DFT results

Formula, Symmetry, Method, Result
AlNiFeHf, No. 216, DFT (r2SCAN), average partial charge on hafnium by Bader partitioning 1.42 e; average partial charge on iron by Bader partitioning -1.24 e; average partial charge on nickel by Bader partitioning -1.43 e; average partial charge on aluminum by Bader partitioning 1.26 e
FrAs₂, No. 12, r2SCAN+rVV10, ΔHf -0.45 eV atom⁻¹
Ca₂AsAt, No. 166, hybrid DFT (HSE06), calculated minimum direct band gap 2.38 eV; calculated electronic band gap Eg with SOC included 2.08 eV; calculated min. direct gap (incl. SOC) 2.19 eV
Sn₃Pt₁₂Ti, No. 123, DFT (r2SCAN), "lightness (L*) 83; CIELAB a* (+ red, − green) -2; CIELAB b* (+ yellow, − blue) 1; C*ab 2"